At the HSE06 at r2SCAN's lattice level, In on Si's site next to interstitial C in diamond cubic Si in Fd-3m (charge -1, Cs symmetry, local vibrational mode: the highest of 3) shows a harmonic vibrational frequency (64-site supercell, single k-point) of 1127 cm⁻¹.